r²SCAN+rVV10 run on rhombohedral Bi2Te3, substitutional Co impurity at the Bi site (remark: this charge state isn't settled) finished: net atomic charge of Co from Bader analysis, defect charge state 0 = 0.37 e
r²SCAN+rVV10 run on CoCl2 (10-14) with one CoCl2 unit added, added Co atom (originally bonded to 4 Cl) carrying 2 NMe2 (the surface has 2 Cl fewer), 1.49 nm² supercell finished: QTAIM charge of the Co atom = 1.04 e, total Bader charge of the ligands = -0.88 e, Co atom outward displacement = 0.12 Å, minimum Co-surface bond length = 2.33 Å, number of remaining Co–surface bonds = 2